alpha-As2Te3 (C2/m), interstitial Co by DD-RSH-CAM (remark: this charge state isn't settled) -> r_min(Co–As), charge state q = +2 2.63 Å, r_min(Co–As), charge state q = -1 2.55 Å
regular Si-Si bond plus S near the Si4O5N2-on-Si(001) interface, 0.1 angstroms inside the Si4O5N2 (amorphous) from interface 2 by r2SCAN (remark: one site in one model; a lower state of another sort isn't counted; the passivant doesn't stay bonded at the defect; includes a wider rearrangement of the stack; not checked against measurements) -> passivation reaction energy (negative if exothermic) exchanging atoms with orthorhombic S8 (Fermi level at mid-gap of Si) -0.76 eV, ΔE_pass for H2S → H2 passivation (exothermic < 0), E_F at midgap of Si -0.48 eV
4H-SiC, Pt substitutional on Si, 4H polytype, charge +1, spin 1/2, on the hexagonal site of Si, about Cs symmetry, nucleus: Si with 4 C at 1.87 to 1.90 Å, 3.14 Å from the atom with the most spin by PBEsol on HSE06 geometries -> integrated spin magnetization in the atom's Voronoi volume 0.016 electrons
amorphous Ru37Ta37N26 with one Ta atom replaced by Pt, mean across local environments, one per site by RPBE on r²SCAN geometries (remark: not checked against measurements; a learned potential made the glass; only 2 sites gave a value) -> substitution energy relative to bulk Pt and bulk Ta 1.76 eV